Al3 C3 In1 [P-6m2, hexagonal], nitrogen incorporated on the carbon sublattice (4-fold site), site fraction 1/12; PET-OMAD-S (machine-learned potential); substitution energy: -3.0 eV
As4 Sc3 Th1 [Pm-3m, cubic], tantalum incorporated on the thorium sublattice, site fraction 1/4; rev-vdW-DF2 (remark: doubtful: it includes the strain energy of another functional's geometry); substitution energy: 1.4 eV
Al1 In2 O6 Sc1 [R3, rhombohedral], yttrium incorporated on the aluminum sublattice, site fraction 1/4; r2SCAN; substitution energy: -0.9 eV
O3-type NaCrS2 [R-3m], I substituting for S, 1 in 14; PBEsol; substitution energy: 1.7 eV
Si6Ge5Sn [P3m1], Mn substituting for Si (site 4 of 6), 1 in 18; r2SCAN+rVV10 (remark: doubtful: it includes the strain energy of another functional's geometry); substitution energy: 1.2 eV
Ge1 Li2 S4 Sr1 [I-42m, tetragonal], aluminum incorporated on the germanium sublattice, +0.8% (001) epitaxial strain, dopant fraction 1/4; PET-MAD-S 1.6 (machine-learned potential); substitution energy: -1.0 eV
Ag1 N1 O2 [Imm2, orthorhombic], silicon incorporated on the nitrogen sublattice, site fraction 1/8; rVV10; substitution energy: -2.9 eV
C1 W1 [Immm, orthorhombic], germanium incorporated on the carbon sublattice, -1.5% (110) epitaxial strain, dopant fraction 1/16; PBE (remark: doubtful: it includes the strain energy of another functional's geometry); substitution energy: 3.8 eV